First-principles data

## BiScO₃(100) surface (space group Pnma), d_slab = 8.8 Å
SOGGA results
electron affinity χ: 3.28 eV

## Al2BP3, (100) film, about 7 Å thick (on the ordered crystal's own axes)
r²SCAN results
electron affinity χ: 4.67 eV

## AgCsTeCl₆(112̄0) surface (space group P312), d_slab = 10.4 Å
HISS results
electron affinity χ: 4.23 eV

## La₃PAs₂(100) surface (space group Immm), d_slab = 8.6 Å
GGA-PBEsol results
electron affinity χ: 3.28 eV

## LaLi₂NaP₂(112̄0) surface (space group P3̄m1), d_slab = 8.6 Å
HSE12 results
electron affinity χ: 2.22 eV

## GaInSTe (space group R3m), two-dimensional crystal, 3-layer
optB88-vdW results
remark: doubtful
electron affinity χ: 5.84 eV

## SnMgBaAs₂(100) surface (space group Cmc2₁), d_slab = 9.1 Å
N12-SX results
remark: doubtful: this k-mesh is coarse for a metal
electron affinity χ: 2.25 eV

## MgCdZnS3 (space group Imm2), (010) surface, 7.9 Å film
DFT-LDA results
electron affinity χ: 4.25 eV

## Pb₂CaBr₆, neutral missing bromine atom (next to 1 Ca and 2 Pb) in a sheet, calculated in a cell of 27 atoms
HISS results
remark: doubtful
electron affinity χ: 4.27 eV

## Ag2AlF5, (010) film, about 14 Å thick (on the ordered crystal's own axes), with Cl for the outermost F
HSEsol results
electron affinity χ: 5.71 eV

## NaIBr2 (space group P63/mmc), (11-20) surface, 11.5 Å film
HSE results
electron affinity χ: 4.18 eV

## ordered In₀.₂Ga₀.₈Sb(100) surface (space group I4̄), d_slab = 9.8 Å
GGA-PBEsol results
electron affinity χ: 4.13 eV